DFT results

additional Ag atom in carbon-doped oxide (SiCOH) with one methyl per Si atom, charge state +2, averaged over the lowest-energy site in each cell
functional: DFT (r2SCAN)
remark: the glass is a bond-switching model
Bader charge of Ag: 0.89 e
total magnetic moment: 1 Bohr magnetons

palladium silicide (P-62m), Ag diffusion by exchange with a vacancy, substitutional on the Pd site, paired with V_Pd
functional: DFT (r2SCAN)
Q<sub>B</sub>(Ag, TS) from Bader charge analysis: 0.04 e
magnetic moment of Ag at the transition state: 0 Bohr magnetons
relaxation volume at the saddle point: 6.4 Å^3
shortest Ag-Si interatomic distance at the saddle point: 2.57 Å
shortest Ag-Pd interatomic distance at the saddle point: 2.78 Å